The mean line of the regular Ga atoms inside the GaAs in a stack of In₀.₅Ga₀.₅P/GaAs(001) with the In₀.₅Ga₀.₅P coherently strained to the substrate was studied in r2SCAN ΔSCF on HSE06 geometries (remark: one small model of the interface; the alloy is an ordered stand-in), where its Ga 2p BE shift with respect to GaCl₃ vapour (energy zero: GaAs valence band maximum for the solid, vacuum level for the vapour) equals -9.43 eV.